DFT results

α-GeTe | SCAN (remark: doubtful: it includes the strain energy of another functional's geometry) | ΔEf -0.05 eV per atom [measured: formation enthalpy = -7.8 kcal/mol, or -0.169 eV/atom (298 K)]